Formula & Case & Method & Remark & Result \\
\hline
amorphous SiO2 film surface with an areal OH density of 4.1/nm² & reaction O-H* + Ru(C6H6)(chd) → O-Ru(C6H6)(chd·H)* (Ru(C6H6)(chd) = (benzene)(1,3-cyclohexadiene)ruthenium) at a full inhibitor layer of bis(dimethylamino)dimethylsilane (bound by SiMe2(NMe2)2 + H* → SiC4H12N* + C2H7N; 2.1 per nm²), less one molecule per cell,, surface cell area 1.45 nm², p = 10 Pa & transition-state theory on HSE06-D3(BJ)//r²SCAN+rVV10 & not checked against measurements; from a constrained structure, not a true saddle; one patch of a glass that a learned potential made; the product can fall back, so it assumes a further step that takes 1 s; the reference layer relaxed to a lower form; the slab has a lower form; with estimated vibrations & log10 of the net rate per site in s⁻¹, ignoring competing reactions (150 °C) -15.6; log10 of the net rate per site in s⁻¹, ignoring competing reactions (250 °C) -13.7; log10 of the net rate per site in s⁻¹, ignoring competing reactions (350 °C) -13.9 \\
a-Si3N4 with an areal density of 4.3 per nm² for NH2 and 4.3 per nm² for NH & reaction C7H5O2* + H* → PhCOOH at a full inhibitor layer of benzoic acid (bound by PhCOOH + NH2* → C7H5O2* + NH3; 4.3 per nm²), 1.16 nm² periodic slab model & transition-state theory on rev-vdW-DF2//r²SCAN+rVV10 & r2SCAN+rVV10 missed its lab check on layers' densities and losses; its edge-sharing tetrahedra may be unusually reactive; one patch of a glass that a learned potential made; other bonds change too; the loss may only thin the layer; the saddle may be that of another motion; the slab has a lower form & log10 of the net rate per site in s⁻¹, ignoring competing reactions (150 °C) -17.3; log10 of the net rate per site in s⁻¹, ignoring competing reactions (250 °C) -10.3; log10 of the net rate per site in s⁻¹, ignoring competing reactions (350 °C) -5.6; log10 of the net rate per site in s⁻¹, ignoring competing reactions (450 °C) -2.4 \\
bare Cu(111) & reaction AlMe2(OiPr) → C5H12AlO* + H* (by C-H scission; AlMe2(OiPr) = isopropoxodimethylaluminium) at a full inhibitor layer of butanethiol (bound by BuSH → C4H9S* + ½ H2; 6.1 per nm²), less one molecule per cell,, 1.48 nm² cell, gas at 10 Pa & transition-state theory on rev-vdW-DF2//r²SCAN+rVV10 & not checked against measurements; an unconfirmed saddle; assumes that the H is carried off; the inhibitors move aside, over an unknown barrier; with estimated vibrations & log10 of the net rate per site in s⁻¹, ignoring competing reactions (150 °C) -10.7; log10 of the net rate per site in s⁻¹, ignoring competing reactions (250 °C) -9.0; log10 of the net rate per site in s⁻¹, ignoring competing reactions (350 °C) -7.7 \\
amorphous HfO2 film surface with an areal OH density of 6.7/nm² & reaction SiMe3(NEt2) → SiMe3* + NEt2* (SiMe3(NEt2) = (diethylamino)trimethylsilane), surface cell area 1.19 nm², p = 10 Pa & transition-state theory on r²SCAN+rVV10 & this method missed its lab check on sticking probabilities; a product has no bond to the surface, and might desorb; one patch of a glass that a learned potential made; the product can fall back, so it assumes a further step that takes 1 s; with estimated vibrations & log10 of the net rate per site in s⁻¹, ignoring competing reactions (150 °C) -11.5; log10 of the net rate per site in s⁻¹, ignoring competing reactions (250 °C) -12.2; log10 of the net rate per site in s⁻¹, ignoring competing reactions (350 °C) -13.0; log10 of the net rate per site in s⁻¹, ignoring competing reactions (450 °C) -13.6 \\
bare W(110) & reaction HfCp(NMe2)3 → Hf(NMe2)3* + C5H5* (HfCp(NMe2)3 = (cyclopentadienyl)tris(dimethylamido)hafnium), 1.13 nm² cell, gas at 10 Pa & transition-state theory on rev-vdW-DF2//r²SCAN+rVV10 & this method missed its lab check on sticking probabilities; a higher saddle may lie on the way; crowded by its periodic images; the adsorbed molecule has a nearly broken bond; the product can fall back, so it assumes a further step that takes 1 s; the saddle may be that of another motion; with estimated vibrations & log10 of the net rate per site in s⁻¹, ignoring competing reactions (150 °C) -6.1; log10 of the net rate per site in s⁻¹, ignoring competing reactions (250 °C) -5.3; log10 of the net rate per site in s⁻¹, ignoring competing reactions (350 °C) -4.8; log10 of the net rate per site in s⁻¹, ignoring competing reactions (450 °C) -4.5 \\
amorphous Al2O3 film surface with an areal OH density of 7.2/nm² & reaction O-H* + Mo(PhEt)2 → O-Mo(PhEt)(PhEt·H)* (Mo(PhEt)2 = bis(ethylbenzene)molybdenum) at a full inhibitor layer of acetic acid (bound by AcOH + OH* → C2H3O2* + H2O; 5.4 per nm²), less one molecule per cell,, surface cell area 1.11 nm², p = 10 Pa & transition-state theory on r²SCAN+rVV10 & not checked against measurements; a surface atom is drawn up, over an unknown barrier; an unconfirmed saddle; one patch of a glass that a learned potential made; the product can fall back, so it assumes a further step that takes 1 s; the reference layer relaxed to a lower form; the slab has a lower form; with estimated vibrations & log10 of the net rate per site in s⁻¹, ignoring competing reactions (150 °C) -33.8; log10 of the net rate per site in s⁻¹, ignoring competing reactions (250 °C) -30.5; log10 of the net rate per site in s⁻¹, ignoring competing reactions (350 °C) -28.2 \\
clean Mo(110) surface & reaction TaCl5 → TaCl4* + Cl* at a full inhibitor layer of butanethiol (bound by BuSH → C4H9S* + ½ H2; 5.9 per nm²), less one molecule per cell,, surface cell area 1.54 nm², p = 10 Pa & transition-state theory on optB88-vdW//r²SCAN+rVV10 & not checked against measurements; from a constrained structure, not a true saddle; its electronic state is in doubt; the adsorbed precursor is ionized, so this holds only at about one per cell; the product can fall back, so it assumes a further step that takes 1 s; the top may be a constrained point on the way into the layer; with estimated vibrations & log10 of the net rate per site in s⁻¹, ignoring competing reactions (250 °C) -13.3; log10 of the net rate per site in s⁻¹, ignoring competing reactions (400 °C) -13.4; log10 of the net rate per site in s⁻¹, ignoring competing reactions (550 °C) -13.5 \\
clean Ru(0001) surface & reaction Ru(tmm)(CO)3 → Ru(tmm)(CO)2* + CO* (Ru(tmm)(CO)3 = tricarbonyl(trimethylenemethane)ruthenium) at a full inhibitor layer of butanal (bound by butanal → C4H7O* + ½ H2; 3.8 per nm²), surface cell area 1.57 nm², p = 10 Pa & transition-state theory on rev-vdW-DF2//r²SCAN+rVV10 & not checked against measurements; from a constrained structure, not a true saddle; the inhibitors move aside, over an unknown barrier; the top may be a constrained point on the way into the layer; with estimated vibrations & log10 of the net rate per site in s⁻¹, ignoring competing reactions (150 °C) -20.0; log10 of the net rate per site in s⁻¹, ignoring competing reactions (250 °C) -16.4; log10 of the net rate per site in s⁻¹, ignoring competing reactions (350 °C) -14.0 \\
clean (100)-oriented TiN surface & reaction RuO4 → RuO3* + O* at a full inhibitor layer of N,N-dimethylaniline (bound by PhNMe2 → C8H10N* + ½ H2; 2.2 per nm²), less one molecule per cell,, surface cell area 1.78 nm², p = 10 Pa & transition-state theory on optB88-vdW//r²SCAN+rVV10 & not checked against measurements; from a constrained structure, not a true saddle; its electronic state is in doubt; other bonds change too; with estimated vibrations & log10 of the net rate per site in s⁻¹, ignoring competing reactions (150 °C) 4.3; log10 of the net rate per site in s⁻¹, ignoring competing reactions (250 °C) 4.3; log10 of the net rate per site in s⁻¹, ignoring competing reactions (350 °C) 4.2 \\